Calculated properties

SnSi11 [P-4m2] | PET-OMat-S (machine-learned potential) | frequency of the lowest Γ-point optical mode (negative values denote imaginary frequencies) 66.73 cm^-1 | lattice thermal conductivity (κxx + κyy + κzz)/3 at 300 K 41.49 W m-1 K-1 | basal-plane (⊥ c) lattice thermal conductivity at T = 300 K 52.06 W m-1 K-1 | phonon thermal conductivity along the c-axis at 300 K 20.34 W m-1 K-1 | average lattice thermal conductivity of the isotopically pure crystal at 300 K 44.64 W m-1 K-1
YScIrNi [F-43m] | PBEsol | formation energy per atom -0.6 eV per atom
CaWSe2O2 [I41] | PET-OMAD-S (machine-learned potential) (remark: doubtful: the cell and its end members may not have kept one structure) | CaWO4–CaWSe4 mixing energy (I41/a endmembers as reference) 155.3 meV per atom
triclinic ordered CdAl0.75Ga0.25AsO [P1, triclinic] | r2SCAN | cell volume per atom 19 Å3/atom
trigonal ordered Rb0.5K2.5P [P3m1, trigonal] | LDA (remark: doubtful: it includes the strain energy of another functional's geometry) | formation energy per atom -0.3 eV per atom
orthorhombic cesium magnesium gold sulfide (CsMgAuS2) [Cmme, orthorhombic] | AM05 | cell volume per atom 27 Å3/atom
rhombohedral As1 Cu3 S1 Se3 [R3m, rhombohedral] | HSE12 | calculated bandgap 0.0 eV
hexagonal rubidium beryllium phosphide (RbBeP) [P63/mmc, hexagonal] | PET-OMAD-S (machine-learned potential) | formation energy per atom -0.4 eV per atom
orthorhombic iridium aluminum sulfide (IrAlS) [Pmn21, orthorhombic] | r2SCAN | average electron effective mass 0.65 m0
Cu10InSn [C2/m] | PET-OMat-S (machine-learned potential) | frequency of the lowest Γ-point optical mode (negative values denote imaginary frequencies) 58.03 cm^-1
Ca2IrH5 [I4mm] | SOGGA (remark: without LO-TO splitting) | highest phonon wavenumber at q = 0 (without LO–TO splitting) 1977 cm^-1
monoclinic ordered In0.5Al0.5P0.25Sb0.5As0.25 [C2, monoclinic], keeping the Ga2Al2PSb2As lattice | vdW-DF-cx | calculated min. direct gap 1.303 eV
monoclinic titanium tin sulfide (TiSn2S6) [C2/m, monoclinic] | HSE06+D3(BJ) | bulk modulus B 44 GPa
trigonal zinc niobium fluoride (ZnNbF6) [P312, trigonal], +2.4% isotropic strain within the (0001) plane | LDA | cell volume per atom 12 Å3/atom
rhombohedral intermetallic SrNiAuCd [R3m, rhombohedral], +4.5% isotropic strain within the (11-20) plane | r2SCAN (remark: without LO-TO splitting) | highest phonon wavenumber at q = 0 (without LO–TO splitting) 197 cm^-1
tetragonal barium scandium arsenide (BaSc2As2) [I4/mmm, tetragonal] | LDA | electronic density of states near the Fermi level (within about 0.2 eV) 0.970 states/eV per atom
L10 VPt | TM | electronic density of states near the Fermi level (within about 0.4 eV) 0.799 states/eV per atom
trigonal lead rhenium oxide (PbRe2O6) [P-31m, trigonal] | PBEsol (remark: doubtful) | cell volume per atom 14 Å3/atom
In3GaTeSe2S [Pm] | PBEsol (remark: doubtful: it relaxed to a cell whose proportions differ from the given one's by over 8%) | formation energy per atom -0.4 eV per atom
monoclinic ordered K0.5Na0.5CuTe0.25Se0.75 [Cm, monoclinic] | HSE06 | formation energy per atom -0.8 eV per atom
trigonal Ga1 Ge1 Sb1 Se1 [P3m1, trigonal] | r2SCAN+D3(BJ) | formation energy per atom -0.3 eV per atom
tetragonal cesium silver chloride (Cs5AgCl4) [I4/mmm, tetragonal], ε_[001] = +0.8%, uniaxial | PBEsol (remark: without LO-TO splitting) | highest phonon wavenumber at q = 0 (without LO–TO splitting) 130 cm^-1
tetragonal intermetallic TiAuZn [P4mm, tetragonal] | AM05 | electronic density of states near the Fermi level (within about 0.2 eV) 0.949 states/eV per atom | maximum atom-resolved spin moment 0.002 μB
orthorhombic Mg3 S1 Se2 [Immm, orthorhombic], at p = 5 GPa | r2SCAN | cell parameter a 3.720 Å | b-axis lattice constant 5.269 Å | lattice parameter c 11.17 Å | volumetric mass density 3.987 g/cm^3 | mean distance to the closest neighbouring atom 2.601 Å | shortest S–X distance (X in the first shell) 2.567 Å
rhombohedral Lu1 Na1 O6 P2 [R3, rhombohedral] | PBEsol | bulk modulus B 29 GPa
monoclinic As1 P1 Si1 Zn1 [Cc, monoclinic] | r2SCAN | formation energy per atom -0.3 eV per atom
monoclinic ordered MgSiP0.5Sb1.5 [C2, monoclinic] | r2SCAN | cell volume per atom 28 Å3/atom
tetragonal ordered Sn0.5Ge0.5O2 [I-4m2, tetragonal] | PBEsol+D3(BJ) | calculated min. direct gap 2.009 eV
hexagonal hafnium zinc carbide (Hf2ZnC) [P63/mmc, hexagonal] | r2SCAN+SOC (remark: doubtful: it includes the strain energy of another functional's geometry) | formation energy per atom -0.6 eV per atom
monoclinic Cs1 In1 O4 Rb1 Sc1 [P2/m, monoclinic] | PBEsol | shear sound speed (polycrystalline) 2.915 km/s | Debye temperature from elastic constants 386.9 K
rhombohedral InSe, +2.25% [1-100]/[11-20] shear strain | r2SCAN+D3(BJ) | frequency of the lowest Γ-point optical mode (negative values denote imaginary frequencies) 40.29 cm^-1
tetragonal ordered TiPtSn0.5Si0.5 [P-4m2, tetragonal] | PBEsol | Debye temperature from elastic constants 335.6 K